Simulation summary

Compound, Space group, System, Method, Result
monoclinic BaSe2Te, C2/c, -, hybrid DFT (HSE06), computed lowest direct bandgap 1.118 eV; m_h* (harmonic average over directions) 0.545 m_e
monoclinic Se10Sn4Ti, C2/m, "two-dimensional structure, 2-layer", HSE06+D3, computed lowest direct bandgap 1.325 eV
rhombohedral I2Sr, R-3m, "two-dimensional structure, 2-layer", HSE06+D3, computed lowest direct bandgap 5.338 eV; m_h* (harmonic average over directions) 3.665 m_e
rhombohedral AsIRa2 (11-20), R-3m, slab thickness = 4.9 Å, HISS, computed lowest direct bandgap 1.660 eV
K5AuCl4, C2/m, -, DFT (PBEsol), computed lowest direct bandgap 3.406 eV
KCuO2, Cmcm, "(100) surface, 4.5 Å film", hybrid DFT (HSE06), computed lowest direct bandgap 3.502 eV
monoclinic CaI4Li2 (110), C2/m, slab thickness = 13.0 Å, hybrid DFT (HSE06), computed lowest direct bandgap 4.953 eV
monoclinic Ba2Li2S5Th (010), C2/m, slab thickness = 8.4 Å, DFT (PBEsol), computed lowest direct bandgap 2.020 eV